Computed values

## FeMo5Co [Amm2]
EAM (force field) results
remark: doubtful: the cell and its end members may not have kept one structure
energy of mixing from Fe6Co and Mo6Co in the I4/mmm structure: -17.67 meV/atom